Computed values

Al2SbAs (P-4m2), Re on Al's site, an ordered alloy by hybrid DFT (HSE06) (remark: spin-orbit coupling matters here, and is left out; less sure for a partly filled d or f shell) -> transition level above valence band (+1/0) 0.43 eV, transition level below conduction band (+1/0) 0.91 eV
Si, substitutional Te dopant paired with a substitutional Au dopant, charge 0, spin 1/2, about Cs symmetry, nucleus: Au with 3 Si at 2.35 to 2.38 Å and 1 Te at 2.75 Å, part of the defect and with the most spin by DD-PBE0 on HSE06 geometries (remark: transition-metal guests' couplings missed their lab check; the orbital term is left out, and may be large) -> isotropic ¹⁹⁷Au hyperfine coupling a -33.2 MHz, axial ¹⁹⁷Au hyperfine coupling b (A∥ = a + 2b) 19.0 MHz
tetragonal rutile SnO₂, F on the O site paired with Al on the Sn site, charge +1, spin 1/2, about Cs symmetry, nucleus: O with 1 Al at 2.04 Å and 2 Sn at 2.24 Å, with the most spin by PBEsol on HSE06 geometries -> isotropic ¹⁷O hyperfine coupling a -19.6 MHz, axial ¹⁷O hyperfine coupling b (A∥ = a + 2b) -68.8 MHz, quadrupole coupling eQVzz/h of ¹⁷O -3.57 MHz, net spin on the atom (in its Voronoi cell) 0.478 electrons
a-GaZnO (Ga:Zn = 1:2), Ga atom (neighbours O at 1.81, 1.84, 1.89 and 1.96 Å; nearest metal Zn at 2.78 Å; 2.93 Å from the defect) at interstitial H (charge +1; as a hydroxyl; nearest metals Ga at 2.4 Å, Zn at 2.5 Å, Zn at 2.6 Å, Zn at 2.8 Å and Ga at 2.9 Å) by DFT (r2SCAN) (remark: such values missed their lab check; a learned potential made the glass; includes a lasting rearrangement of the glass) -> quadrupole coupling C_Q of ⁷¹Ga 36.9 MHz, field-gradient asymmetry η 0.20
intact Si–O bond close to the SiO₂/GaN(1-100) interface, 1.3 Å into the amorphous SiO2 from interface 1, total charge 0, reaction: among the atoms of Si-O + a free H atom, a step that forms O-H by HISS + transition-state theory with a kT/h prefactor (remark: one path at one site in one model; a more direct path may be much lower; not checked against measurements) -> log10 of the zero-point-corrected forward rate per second (at 125 °C) -4.8, log10 of the zero-point-corrected forward rate per second (at 400 °C) 2.7
added fluorine atom in amorphous W₃₆Si₁₄N₅₀, in one cell, at the highest saddle of the easiest endless path, with nearby atoms Si 1.76, W 2.05, N 2.25 Å away by DFT (r2SCAN) (remark: a learned potential made the glass; no mode is imaginary here, as the unstable one also moves the host) -> vibrational frequency of F in the fixed host (lowest of three modes) 188 cm⁻¹, vibrational frequency of F in the fixed host (middle of three modes) 465 cm⁻¹, vibrational frequency of F in the fixed host (highest of three modes) 528 cm⁻¹
HfO2 (Pca21), interstitial Fe by r2SCAN with HSE06 band edges (remark: a lower state may be missing; less sure for a partly filled d or f shell; a charge may not be stable; the host's gap may be too narrow) -> transition level above valence band (+1/0) 4.28 eV, transition level below conduction band (+1/0) 1.80 eV, transition level above valence band (0/-1) 4.43 eV, transition level below conduction band (0/-1) 1.65 eV
Al(CH₃)₂Cl on CO-covered, Al-terminated RuAl(100) (CO coverage 11.2 nm⁻²), supercell area of 1.07 nm² by rev-vdW-DF2 (remark: this method missed its lab check on clean surfaces; it binds differently on the clean surface) -> change in adsorption energy from the clean surface (positive if weaker) 1.47 eV
4H-SiC(000-1) slab whose top-layer C atoms are each capped with a single H, etch step (*Si)3CH + HF(g) + HF(g) → (*Si)3CF + HF(g) + H2(g) (HF replacing H, with a second HF as the proton's relay), cell area 0.98 nm² by rev-vdW-DF2//r2SCAN+rVV10 (remark: not checked against measurements; on the hexagonally stacked one of this polytype's two terraces) -> co-adsorption energy of both molecules before reaction (negative if bound) -0.50 eV, reaction energy (from the separated reactants to the separated products) 1.25 eV
hexacoordinate site on the (100) face of ScF₃, reaction Sc* + F* + HBr(g) → ScBr* + HF(g) at a top Sc atom (originally bonded to 6 F), 1.62 nm² supercell by rev-vdW-DF2//r2SCAN+rVV10 (remark: not checked against measurements) -> reaction energy of the ligand's uptake 0.08 eV
bare Pt(111), N atom (bonded to 3 Pt of the surface) of adsorbed atomic N, coverage 0.94 per nm² by PBEsol ΔSCF on r2SCAN+rVV10 geometries -> core-level N 1s binding energy (from the Fermi level, calibrated to one measured line) 397.74 eV
hydroxylated α-cristobalite SiO₂(101) with 4.9 single silanols per nm², reaction O-Sb(NMe2)2* + H2O + H2O → O-Sb(NMe2)(OH)* + HNMe2 + H2O (co-reactant's ligand exchange; following O-H* + Sb(NMe2)3 → O-Sb(NMe2)2* + HNMe2; the grafted Sb is bonded to one O of the surface), 1.63 nm² supercell by r2SCAN+rVV10 (remark: not checked against measurements) -> co-adsorption energy of both molecules before reaction (negative if bound) -1.18 eV, reaction energy (from the separated reactants to the separated products) -0.18 eV, reaction energy (from the separated reactants to the separated products, at the best site found) -0.35 eV, reaction energy (from the separated reactants to the adsorbed products, before desorption) -1.16 eV, desorption energy of both gaseous products 0.99 eV
a single Co adatom at an A step (with a square microfacet) of Ru(0001) by r2SCAN+rVV10 (remark: this method missed its lab check on barriers; the slab's magnetism may be an artefact) -> hopping barrier on the upper terrace 0.185 eV, hopping barrier along the step's foot 0.695 eV, barrier for descending the step by a hop, from its upper edge 0.471 eV, Ehrlich-Schwoebel barrier by a hop (descent saddle less terrace saddle) 0.481 eV
a-GaZnO (Ga:Zn = 1:1), Ga atom (bonded to 5 O; to 4 O without the defect; 3.82 Å from the defect) at interstitial H (charge -1; as H on metal; nearest metals Zn at 1.6 Å, Zn at 2.2 Å, Zn at 2.4 Å, Zn at 2.8 Å and Ga at 2.8 Å) by DFT (r2SCAN) (remark: such values missed their lab check; a learned potential made the glass; usually not the lowest form at this charge; includes a lasting rearrangement of the glass; the sign means little, as η is near 1) -> quadrupole coupling C_Q of ⁷¹Ga -14.0 MHz, field-gradient asymmetry η 0.95
F_O in amorphous In-Ga-Zn-O (In:Ga:Zn = 3:2:1), O site, original bond lengths Ga–O 1.87 Å, Zn–O 2.04 and 2.09 Å, In–O 2.10 Å by hybrid DFT (HSE06) (remark: a learned potential made the glass; not checked against measurements; one site in one model; includes a lasting rearrangement of the glass) -> Fermi level, counted upwards from the conduction band minimum, at which the ion takes two electrons and parts into a neutral O vacancy and a distant ion (charge +1) 0.68 eV
wurtzite AlN (P63mc), C on N's site next to Ga on Al's site, charge -1, C3v symmetry by RPBE at r2SCAN's lattice -> mean distance from C to 3 Al neighbours (for the defect's C) 1.889 Å
splitting of chemisorbed SiClF₃ into adsorbed SiClF₂ and a fluorine adatom on Si-terminated Mo₅Si₃(110) by optB88-vdW//rev-vdW-DF2 (remark: not checked against measurements) -> reaction energy (each species adsorbed separately) -0.49 eV
gas-phase dissociation V(NtBu)F3 → V(NtBu)F2 + F by r2SCAN-D4//ωB97X-D3(BJ) (remark: not checked against measurements; the double hybrid and the other functionals disagree) -> bond dissociation energy at 0 K 5.42 eV
bare Ta(110) surface, F atom (bonded to 2 Ta of the surface) of reacted NF3 (split into N (on Ta) and 3 × F (on Ta)), θ = 0.81 nm⁻² by PBEsol ΔSCF on r2SCAN+rVV10 geometries (remark: its lab check passed, but had no case like this; other products may be lower) -> core-level F 1s binding energy (from the Fermi level, calibrated to one measured line) 684.82 eV
bare GaAs(110), etch step *Ga + *AsH2 + HCl(g) → *Ga-Cl + AsH3(g) (HCl turning AsH2 into AsH3; once the site has reacted with 2 HCl), 1.35 nm² cell by r2SCAN+rVV10 -> length of the new Ga-Cl bond in the product 2.21 Å
freestanding (100)-oriented ZrO₂ thin film 6 cation layers thick, cut from the ferroelectric orthorhombic Pca2_1 phase, polar axis c, 1×2 cell, bare, doped with 1 N for O and 1 F for O per 51 Å² cell, dopants in the middle layers by one-shot HSE06 on r2SCAN+rVV10 orbitals and geometries (remark: not checked against measurements; the doped film is only metastable) -> solution energy (taking up HF and NH3 and giving off H2O) 1.822 eV per N
gas-phase ion-pair formation e⁻ + BMe2(dmae) → BMe2⁺ + dmae⁻ + e⁻, dmae: 2-dimethylaminoethoxo by CCSD(T)//ωB97X-D3(BJ) (remark: not checked against measurements) -> thermochemical threshold energy at 0 K 10.33 eV
a-InGaO (In:Ga = 1:5), O atom (neighbours Ga at 1.93 Å (which has 5 O), In at 2.02 Å (4 O), In at 2.11 Å (5 O); 3.42 Å from the defect) at interstitial H (charge -1; as H on metal; nearest metals In at 1.8 Å, In at 2.0 Å, Ga at 2.8 Å, Ga at 2.8 Å and In at 3.2 Å) by DFT (r2SCAN) (remark: such values missed their lab check; a learned potential made the glass; usually not the lowest form at this charge; includes a lasting rearrangement of the glass; the sign means little, as η is near 1) -> quadrupole coupling C_Q of ¹⁷O 3.40 MHz, field-gradient asymmetry η 0.97
H at an interstitial site in amorphous In-Ga-Zn oxide (In:Ga:Zn = 3:1:1 at. ratio), number of atoms: 168, sample index: 2 by DFT (r2SCAN) (remark: a learned potential made the glass; the activation energy is too high, to judge by measurements) -> long-range migration barrier from the deepest site (charge +1) 1.27 eV
silicon on Co sites in the B20 CoSi(001) / N-terminated TiN(111) coincidence interface, interface area per antisite atom 1.15 nm², commensurate at 6:15 surface cells, 0° twist, TiN strains 1.5% / -2.4% by DFT-PBEsol (remark: not checked against measurements; an idealized interface, with no sites tried inside the TiN; the interface was relaxed in a higher electronic state) -> segregation energy from a substitutional site in bulk CoSi (negative if bound) (most stable site) -2.63 eV
zinc-blende GaP (F-43m), Pt on Ga's site, charge +1, spin 1, about Cs symmetry, nucleus: Ga with 4 P at 2.35 to 2.38 Å, 3.86 Å from the atom with the most spin, mean of 2 alike by r2SCAN on HSE06 geometries (remark: the ground state is unsure) -> net spin on the atom (in its Voronoi cell) 0.025 electrons
interstitial H atom near the interface of In₀.₅Ga₀.₅P strained in-plane to GaAs(001), 4.2 Å into the GaAs from interface 1, bonded to 1 As + 1 Ga at charge +1, bonded to 1 Ga at charge -1, Fermi level at the VBM of GaAs, against H2 molecules by hybrid DFT (HSE06) (remark: one site in one model; not checked against measurements) -> formation energy (charge +1) 0.80 eV, formation energy (charge 0) 2.02 eV
pristine Mo(110), band of the antisymmetric N-C stretch of CH bonded to two C and N (mixed with the rock of CH3 bonded to C; C-C stretch of CH3 bonded to C; one mode per cell) at the reacting site after the step SiH3(NiPr2) → SiH3* + NiPr2*, 1.1 nm² surface cell by r2SCAN+rVV10 (remark: the product may have lower forms) -> mean length of the stretching bonds 1.492 Å, Cartesian force constant between the bond's two atoms (along the bond) 13.0 eV/Å², share of the named motion in the band 41 %
ordered Mg₀.₅Zn₀.₅Se (P-4m2, No. 115), interstitial Pd atom, ordered phase of the alloy by r2SCAN+rVV10 with HSE06 band edges (remark: a lower state may be missing; less sure for a partly filled d or f shell; the host's gap may be too narrow) -> transition level above valence band (+2/+1) 0.30 eV, transition level below conduction band (+2/+1) 2.64 eV, transition level above valence band (+1/0) 0.81 eV, transition level below conduction band (+1/0) 2.13 eV
chd adsorbed on Ir(111) precovered with 1.9 (EtCp) per nm², 1.61 nm² cell, chd: 1,3-cyclohexadiene by rev-vdW-DF2 -> net Bader charge on the adsorbate -0.26 e, work function change on adsorption -0.12 eV, highest harmonic wavenumber of the adsorbate 3027 cm-1
gaseous RuH(iPr-amd)(CO)2⁻, doublet, anion of: dicarbonyl(N,N'-diisopropylacetamidinato)hydridoruthenium by ωB97X-D3(BJ) -> Hirshfeld spin population on the lone H on the central Ru 0.01, Hirshfeld spin population on the N,N'-diisopropylacetamidinato ligand 0.11, lowest Hirshfeld spin population on one carbonyl ligand 0.14, highest Hirshfeld spin population on one carbonyl ligand 0.19
reaction Rh(acac)3* → Rh(acac)2* + acac* on Rh(111) precovered with 5.7 CO per nm², 1.57 nm² cell, acac: acetylacetonate by harmonic transition-state theory on rev-vdW-DF2 (remark: this method missed its lab check on clean surfaces' barriers; the saddle has no imaginary mode on a rigid slab; any barrier to entering the layer is left out; DFT didn't follow the whole path; may be too fast, as any rise to the separated fragments isn't counted) -> log10 of the reaction probability per collision from the gas (300 °C, if the layer doesn't block it) -1.3